1. zero-bias junction of FE Hf₀.₅Zr₀.₅O₂(001) (Pca2_1) with O-terminated RuO₂(100) on both sides, 8 cation planes thick, ordered alloy, rutile RuO2 strained to fit the film, abrupt single-domain model, polarization counted from cubic fluorite, with 1/2 O removed for each outermost cation at its top interface, polarized toward the top interface, polarity named as it started: PBEsol with a finer k-mesh on r²SCAN+rVV10 geometries (remark: not checked against measurements; the film didn't stay uniform, so its phase and any polarization are only the starting ones; the relaxation didn't fully converge; an electrode reconstructed; an energy is sensitive to spin; the reference film became distorted at an interface; includes any change in the interface's reconstruction) energy change from the stoichiometric interface (relative to O2 at 0 K, uncorrected) 3.15 eV per O removed
2. polar orthorhombic Hf₀.₅Zr₀.₅O₂(111) thin film (space group Pca2_1) with platinum (111) top and bottom electrodes shorted together, 6 cation planes thick, ordered alloy, fcc Pt strained to fit the film, abrupt single-domain model, polarization counted from cubic fluorite, with 1/2 O removed for each outermost cation at its top interface, polarized away from the top interface: r²SCAN+rVV10 (remark: not checked against measurements; an electrode reconstructed in the reference capacitor; includes any change in the interface's reconstruction) energy change from the stoichiometric interface (relative to O2 at 0 K, uncorrected) 2.71 eV per O removed